formula  space group  functional  second-order elastic constant C13 [GPa]  second-order elastic constant C33 [GPa]  second-order elastic constant C44 [GPa]  isotropic Poisson ratio (VRH)  vL (polycrystal) [km s⁻¹]  transverse acoustic velocity vT in polycrystalline form [km s⁻¹]
InBN2  P-4m2  DFT (PBEsol)  155.2  428.6  118.6  0.279  7.590  4.202